CsNaCdS2 (cesium sodium cadmium sulfide) (space group P3m1, No. 156) / RS-DDH / computed E_gap 2.59 eV
NbZrSiC (space group P63mc, No. 186), on the lattice of ZrNbAlC / HSEsol+SOC / computed E_gap 0.00 eV